Simulation summary

| Formula | Space group | System | Method | Remark | Top optical phonon [cm-1] |
|---|---|---|---|---|---|
| In1 P4 Sc1 Y2 | I$\bar{4}$m2, No. 119 | - | PET-MAD-S 1.6 (machine-learned potential) | without LO-TO splitting | 301 |
| Cs2 H1 I1 | P4/mbm, No. 127 | -0.5% (001) biaxial strain | r2SCAN | without LO-TO splitting | 608 |
| Pt3 Ru4 | Imm2, No. 44 | - | PET-OMat-S (machine-learned potential) | without LO-TO splitting | 212 |
| Co3 Cu1 Pt3 | Cm, No. 8 | - | PBEsol | without LO-TO splitting | 248 |
| Mn5FeCo4 | P4/mmm | - | MEAM (force field) | without LO-TO splitting | 248 |
| K2 Nb1 O6 Ta1 | Cm, No. 8 | [001] axis strained uniaxially by -1% | PBEsol | without LO-TO splitting | 845 |
| Ba1 Ca1 Pt1 | P4/nmm, No. 129 | - | SOGGA | without LO-TO splitting | 236 |
| Bi2 La1 Si1 | P4/mmm, No. 123 | - | PBEsol | without LO-TO splitting | 158 |
| Bi1 Mg2 O6 Sc1 | R3, No. 146 | - | PBEsol | without LO-TO splitting | 625 |
| Al4 Au1 Ni1 Sr2 | Amm2, No. 38 | - | MACE-MPA-0 (machine-learned potential) | without LO-TO splitting | 326 |
| AgPbTeF | P4/nmm | - | BEEF-vdW | without LO-TO splitting | 213 |
| ZrTiPd2Si2 | P-4m2 | - | PBEsol | without LO-TO splitting | 335 |
| Br2 C1 O1 S1 | P2$_1$/c, No. 14 | - | SevenNet-l3i5+D3(BJ) (machine-learned potential) | doubtful: it relaxed to a cell whose proportions differ from the given one's by over 8%; without LO-TO splitting | 1780 |
| Cl6 Ti1 Zn1 | R$\bar{3}$, No. 148 | - | PET-MAD-S 1.6 (machine-learned potential) | without LO-TO splitting | 339 |
| Hg1 Mg1 Se1 Te1 | R3m, No. 160 | - | PET-OMat-S (machine-learned potential) | without LO-TO splitting | 274 |
| BaSnCu2P2 | P-3m1 | - | SevenNet-0 (machine-learned potential) | without LO-TO splitting | 248 |
| Co3 Mo2 Ni1 Pt2 | I$\bar{4}$m2, No. 119 | - | PET-OMat-S (machine-learned potential) | without LO-TO splitting | 244 |
| V2Ni3Pd3 | Fmmm | - | PBEsol | without LO-TO splitting | 277 |
| K3GaH2F4 | C2/m | - | PBEsol | without LO-TO splitting | 1769 |
| Co2 Mn1 Pb1 | Fm$\bar{3}$m, No. 225 | - | PBEsol | without LO-TO splitting | 228 |
| Ir5 Mo1 Nb1 Ru1 | Pmm2, No. 25 | - | PET-OMAD-S (machine-learned potential) | without LO-TO splitting | 241 |
| GaBN2 | P3m1 | - | PET-MAD-S 1.6 (machine-learned potential) | without LO-TO splitting | 1070 |
| Co1 Cr1 Fe6 | I4/mmm, No. 139 | - | LDA | doubtful; without LO-TO splitting | 323 |
| B5P2AsSb2 | Imm2 | - | PBEsol | without LO-TO splitting | 720 |